We ran DFT-r2SCAN on Rb3TaF7 (Cm, #8) and found that its effective density of states in the valence band at 300 K is 1.3e+21 cm⁻³.
We ran r²SCAN+U on ZnVO(SeO3)2 (P21/c, #14) and found that its effective density of states in the valence band at 300 K is 4.9e+20 cm⁻³, its splitting between the top valence band and the next same-spin band is 0.01 eV and its energy distance to the opposite-spin VBM is 0.10 eV.
We ran r²SCAN+U on KCo(HCO2)3 (C2/c, #15) and found that its effective density of states in the valence band at 300 K is 5.6e+20 cm⁻³, its splitting between the top valence band and the next same-spin band is 0.00 eV and its energy distance to the opposite-spin VBM is 0.12 eV.
We ran r²SCAN+rVV10 on Rb3Cr2NpSe6 (C2/m, #12) and found that its effective density of states in the valence band at 300 K is 2.5e+20 cm⁻³, its splitting between the top valence band and the next same-spin band is 0.21 eV and its energy distance to the opposite-spin VBM is 1.10 eV.
When RbPbCrF6 (P3, #143) is calculated with r²SCAN+U, the effective density of states in the valence band at 300 K is 8.1e+20 cm⁻³, the splitting between the top valence band and the next same-spin band is 0.02 eV and the energy distance to the opposite-spin VBM is 1.73 eV.
When Sr6Cr2RuO12 (P-1, #2) is calculated with r²SCAN+U, the effective density of states in the valence band at 300 K is 7.8e+19 cm⁻³, the splitting between the top valence band and the next same-spin band is 0.01 eV and the energy distance to the opposite-spin VBM is 0.48 eV.
We ran r²SCAN+U on CaNiCrO(PO4)2 (Pnma, #62) and found that its effective density of states in the valence band at 300 K is 1.6e+20 cm⁻³, its splitting between the top valence band and the next same-spin band is 0.00 eV and its energy distance to the opposite-spin VBM is 0.38 eV.
We ran r²SCAN+U+rVV10 on CsMgCrCl6 (P312) and found that its effective density of states in the valence band at 300 K is 4e+20 cm⁻³, its splitting between the top valence band and the next same-spin band is 0.07 eV and its energy distance to the opposite-spin VBM is 0.36 eV.
When Rb2CoNp3O12 (R-3m) is calculated with DFT-r2SCAN, the effective density of states in the valence band at 300 K is 2.3e+21 cm⁻³, the splitting between the top valence band and the next same-spin band is 0.00 eV and the energy distance to the opposite-spin VBM is 0.01 eV.
When CsBiCrCl6 (C2, #5) is calculated with r²SCAN+U+rVV10, the effective density of states in the valence band at 300 K is 7.9e+20 cm⁻³, the splitting between the top valence band and the next same-spin band is 0.83 eV and the energy distance to the opposite-spin VBM is 1.88 eV.
We ran r²SCAN+rVV10 on GdAt2Cl (C2/m, #12) and found that its effective density of states in the valence band at 300 K is 2.9e+19 cm⁻³ and its splitting between the top valence band and the next same-spin band is 0.42 eV.
We ran DFT-r2SCAN on BaMnPuO6 (P-31c) and found that its effective density of states in the valence band at 300 K is 1e+21 cm⁻³, its splitting between the top valence band and the next same-spin band is 0.00 eV and its energy distance to the opposite-spin VBM is 0.85 eV.
When CeSCl (Pbca, #61) is calculated with r²SCAN+rVV10, the effective density of states in the valence band at 300 K is 2e+20 cm⁻³, the splitting between the top valence band and the next same-spin band is 0.00 eV and the energy distance to the opposite-spin VBM is 1.59 eV.
We ran r²SCAN+U on Cr3(P2O7)2 (P-1, #2) and found that its effective density of states in the valence band at 300 K is 6.7e+20 cm⁻³, its splitting between the top valence band and the next same-spin band is 0.00 eV and its energy distance to the opposite-spin VBM is 1.88 eV.
When Co2NpBr8 (C2/m) is calculated with r²SCAN+U+rVV10, the effective density of states in the valence band at 300 K is 1.8e+20 cm⁻³, the splitting between the top valence band and the next same-spin band is 0.11 eV and the energy distance to the opposite-spin VBM is 0.03 eV.
When K2La2PaS6 (C2/m, #12) is calculated with r²SCAN+rVV10, the effective density of states in the valence band at 300 K is 8.2e+20 cm⁻³, the splitting between the top valence band and the next same-spin band is 2.24 eV and the energy distance to the opposite-spin VBM is 2.29 eV.
We ran r²SCAN+U+rVV10 on Rb3VBr6 (P21/c, #14) and found that its effective density of states in the valence band at 300 K is 5.8e+20 cm⁻³, its splitting between the top valence band and the next same-spin band is 0.00 eV and its energy distance to the opposite-spin VBM is 0.38 eV.
When Li2Mn3O7 (P-1, #2) is calculated with r²SCAN+U, the effective density of states in the valence band at 300 K is 3.9e+20 cm⁻³, the splitting between the top valence band and the next same-spin band is 0.13 eV and the energy distance to the opposite-spin VBM is 0.48 eV.
When BaVF6 (C2/m, #12) is calculated with r²SCAN+U, the effective density of states in the valence band at 300 K is 5.4e+20 cm⁻³, the splitting between the top valence band and the next same-spin band is 2.32 eV and the energy distance to the opposite-spin VBM is 2.40 eV.
We ran DFT-r2SCAN on CdIrF6 (R-3, #148) and found that its effective density of states in the valence band at 300 K is 1.5e+21 cm⁻³, its splitting between the top valence band and the next same-spin band is 0.00 eV and its energy distance to the opposite-spin VBM is 0.29 eV.
When Ca3Y9Al18CrSiO48 (P1) is calculated with r²SCAN+U, the effective density of states in the valence band at 300 K is 3.7e+20 cm⁻³, the splitting between the top valence band and the next same-spin band is 0.01 eV and the energy distance to the opposite-spin VBM is 0.01 eV.
When NaEu(SeO4)2 (P-1, #2) is calculated with DFT-r2SCAN, the effective density of states in the valence band at 300 K is 7.7e+20 cm⁻³, the splitting between the top valence band and the next same-spin band is 0.00 eV and the energy distance to the opposite-spin VBM is 0.06 eV.
We ran r²SCAN+U+rVV10 on Rb3PbCr2Br9 (Cm) and found that its effective density of states in the valence band at 300 K is 5.4e+19 cm⁻³, its splitting between the top valence band and the next same-spin band is 0.36 eV and its energy distance to the opposite-spin VBM is 1.67 eV.
When Mn(BF4)2 (C2/m) is calculated with r²SCAN+U+rVV10, the effective density of states in the valence band at 300 K is 1.4e+21 cm⁻³, the splitting between the top valence band and the next same-spin band is 0.10 eV and the energy distance to the opposite-spin VBM is 1.72 eV.
When In2NpCl4F2 (C2/m) is calculated with r²SCAN+rVV10, the effective density of states in the valence band at 300 K is 8.3e+19 cm⁻³, the splitting between the top valence band and the next same-spin band is 0.03 eV and the energy distance to the opposite-spin VBM is 0.05 eV.
We ran DFT-r2SCAN on KNa2Pu2O7 (Cmcm) and found that its effective density of states in the valence band at 300 K is 2.6e+20 cm⁻³, its splitting between the top valence band and the next same-spin band is 0.00 eV and its energy distance to the opposite-spin VBM is 1.15 eV.
When Na3Pu2SbSe6 (C2/m) is calculated with r²SCAN+rVV10, the effective density of states in the valence band at 300 K is 1e+20 cm⁻³, the splitting between the top valence band and the next same-spin band is 0.00 eV and the energy distance to the opposite-spin VBM is 0.71 eV.
When MgCrF5 (C2/c, #15) is calculated with r²SCAN+U, the effective density of states in the valence band at 300 K is 2.2e+20 cm⁻³, the splitting between the top valence band and the next same-spin band is 0.02 eV and the energy distance to the opposite-spin VBM is 1.92 eV.
We ran r²SCAN+rVV10 on Tl2UCl5F (Cm, #8) and found that its effective density of states in the valence band at 300 K is 6.4e+20 cm⁻³, its splitting between the top valence band and the next same-spin band is 0.09 eV and its energy distance to the opposite-spin VBM is 2.08 eV.
We ran DFT-r2SCAN on Bi2MgInO6 (R3, #146) and found that its effective density of states in the valence band at 300 K is 7.8e+20 cm⁻³, its splitting between the top valence band and the next same-spin band is 0.08 eV and its energy distance to the opposite-spin VBM is 0.01 eV.
We ran r²SCAN+U on MnGe2F6 (C2/c, #15) and found that its effective density of states in the valence band at 300 K is 3.1e+20 cm⁻³, its splitting between the top valence band and the next same-spin band is 0.00 eV and its energy distance to the opposite-spin VBM is 0.58 eV.
When gaudefroyite (Ca4Mn3O3(BO3)3(CO3)) is calculated with r²SCAN+U, the effective density of states in the valence band at 300 K is 1.9e+20 cm⁻³, the splitting between the top valence band and the next same-spin band is 0.00 eV and the energy distance to the opposite-spin VBM is 1.77 eV.